{"compound": "NiAuSnBi", "space_group": "P3m1", "method": "r2SCAN meta-GGA", "B0 [GPa]": 95}
{"compound": "Mg₃MnS₄", "space_group": "P4̄3m", "method": "r2SCAN+rVV10", "ρ [g cm⁻³]": 2.39, "energy above the convex hull of competing phases [meV per atom]": 56, "cohesive energy (E_coh) [eV atom⁻¹]": 4.15}
{"compound": "VO (vanadium monoxide)", "space_group": "P6₃/mmc", "method": "r2SCAN+U", "magnetic moment per atom [μB/atom]": 0.0}
{"compound": "In₄SbAs₃", "space_group": "P4̄3m", "method": "r2SCAN+rVV10", "volume [Å^3/atom]": 30}
{"compound": "Mn2FeO6", "space_group": "Pc", "method": "r2SCAN+U", "max. atomic moment [μB]": 3.35, "net magnetization [T]": 0.55, "energy of the lowest non-ferromagnetic order relative to the ferromagnetic state [meV per magnetic atom]": -8.1}
{"compound": "ZrO₂ (zirconia)", "space_group": "C2/c", "measured": "ZrO2 (phase not stated): density = 5.76 g/cm³, cohesive energy = 7.573 eV per atom (heats of formation)", "method": "DFT (PBE)", "ρ [g cm⁻³]": 5.14, "energy above the convex hull of competing phases [meV per atom]": 37, "cohesive energy (E_coh) [eV atom⁻¹]": 7.53}
{"compound": "FeGa2Se4", "space_group": "I-42m", "method": "r2SCAN meta-GGA", "volume [Å^3/atom]": 24}
{"compound": "SiH₃Br (bromosilane)", "space_group": "Cmc2₁", "method": "HSE06 hybrid DFT", "calculated min. direct gap [eV]": 5.95}
{"compound": "Fe₂V₂O₅F₃", "space_group": "Pm", "method": "r2SCAN+U", "calculated VBM–CBM gap [eV]": 0.4}
{"compound": "Rb2PdCl4", "space_group": "P4/mmm", "method": "DFT (PBE)", "volume [Å^3/atom]": 35}
{"compound": "Ba₂Co₂Al₂F₃", "space_group": "P4/nmm", "method": "r2SCAN meta-GGA", "heat of formation [eV atom⁻¹]": -2.1}
{"compound": "RuVO₅", "space_group": "Cmcm", "method": "r2SCAN+U", "heat of formation [eV atom⁻¹]": -1.7}
{"compound": "AcOI", "space_group": "P4/nmm", "method": "DFT (PBE)", "ρ [g cm⁻³]": 6.43, "energy above the convex hull of competing phases [meV per atom]": -228, "cohesive energy (E_coh) [eV atom⁻¹]": 5.48}
{"compound": "NiZr₄S₈", "space_group": "C2/m", "method": "r2SCAN meta-GGA", "magnetic moment per atom [μB/atom]": 0.0}
{"compound": "NaLiSi2", "space_group": "C2/c", "method": "DD-r2SCANH", "calculated VBM–CBM gap [eV]": 1.2}
{"compound": "ScCrF6", "space_group": "R-3", "method": "r2SCAN+U", "volume [Å^3/atom]": 13}
{"compound": "KSbN₂", "space_group": "R3̄m", "method": "HSE06 hybrid DFT", "calculated VBM–CBM gap [eV]": 2.7}
{"compound": "CeCrOsO₆", "space_group": "P3̄1c", "method": "r2SCAN+U", "max. atomic moment [μB]": 2.36, "net magnetization [T]": 0.00, "energy of the lowest non-ferromagnetic order relative to the ferromagnetic state [meV per magnetic atom]": -37}
{"compound": "CoICl", "space_group": "I2₁2₁2₁", "method": "r2SCAN+U+rVV10", "largest altermagnetic band splitting [eV]": 0.55, "avg. altermagnetic splitting ΔE_avg [eV]": 0.076, "E(lowest non-altermagnetic order) − E(lowest altermagnetic order) [meV per magnetic atom]": 5.4}
{"compound": "Tl₂PdBr₅Cl", "space_group": "I4mm", "method": "HSE06 hybrid DFT", "calculated min. direct gap [eV]": 1.26}
{"compound": "KLiGeF6", "space_group": "P312", "method": "HSEsol", "heat of formation [eV atom⁻¹]": -2.9}
{"compound": "NpPd₂Al₃", "space_group": "P6/mmm", "method": "DFT (PBE)", "ρ [g cm⁻³]": 8.23, "energy above the convex hull of competing phases [meV per atom]": 81, "cohesive energy (E_coh) [eV atom⁻¹]": 4.38, "density of states at the Fermi level [per eV per atom]": 0.96}
{"compound": "Th₂Zn₁₇", "space_group": "R3̄m", "method": "PET-MAD corrected by r2SCAN", "volumetric enthalpy of fusion (based on cold-crystal density) [kJ/cm³]": 1.84}
{"compound": "La₂AuTl", "space_group": "Amm2", "method": "r2SCAN meta-GGA", "ρ [g cm⁻³]": 9.28, "energy above the convex hull of competing phases [meV per atom]": 59, "cohesive energy (E_coh) [eV atom⁻¹]": 3.99, "density of states at the Fermi level [per eV per atom]": 0.79}